With RPBE on r²SCAN geometries, we obtain for vacancy-mediated migration of Bi in ZrB₂ (space group P6/mmm, No. 191) (replacing zirconium, with a zirconium-site vacancy as its partner) (remark: not checked against measurements; an upper bound; activation energies built on it missed their lab check) a migration barrier (within the (001) plane) of 5.25 eV, a upper bound on the migration barrier (in all three dimensions) of 7.96 eV and a top of the highest hop in which the guest moves (above the lowest guest-vacancy pair) of 1.24 eV.